DFT results

a shorted capacitor of tetragonal (P4mm) KNbO3 (001) between V(001) electrodes, 17 cation planes thick, ending in KO, bcc V strained to fit the film, started as one domain, polarity named as it started, planes counted from the interface that the polarization points away from / r2SCAN+rVV10 (remark: not checked against measurements; the electrode is strained by up to 5.8%; the film split into two opposed domains, so its polarization and field are only means) / LDOS at EF (cation plane 1) 0.029 per eV per cation / LDOS at EF (cation plane 2) 0.50 per eV per cation / LDOS at EF (cation plane 3) 0.0053 per eV per cation / LDOS at EF (cation plane 4) 0.32 per eV per cation / LDOS at EF (cation plane 5) 0.0047 per eV per cation / LDOS at EF (cation plane 6) 0.41 per eV per cation
shorted SrRuO3(001)/PbTiO3(001)/SrRuO3(001) MFM stack (tetragonal P4mm ferroelectric, SrO electrode termination), 17 cation planes thick, ending in TiO2, cubic perovskite SrRuO3 strained to fit the film, abrupt single-domain model, with Nb in place of all the outermost cations at its top interface, polarized away from the top interface, reached by spontaneous reversal from the opposite polarity, planes counted from the interface that the polarization points away from / r2SCAN+rVV10 (remark: not checked against measurements) / LDOS at EF (cation plane 1) 0.16 per eV per cation / LDOS at EF (cation plane 2) 0.0011 per eV per cation / LDOS at EF (cation plane 3) 0.00052 per eV per cation / LDOS at EF (cation plane 4) 4.7e-05 per eV per cation / LDOS at EF (cation plane 5) 0.00082 per eV per cation / LDOS at EF (cation plane 6) 0.00011 per eV per cation